Simulation summary

compound, space group, method, energy relative to the composition-weighted average of Co2Pt3Cu and Co2Ni3Cu in their P4/mmm forms [meV atom⁻¹], VRH Poisson's ratio, polycrystalline longitudinal elastic wave velocity vl [km/s], vt (polycrystal) [km/s], Debye temperature from elastic wave velocities [K]
Co4Ni5PtCu2, #139, PBEsol, -0.827, 0.293, 5.862, 3.174, 474.4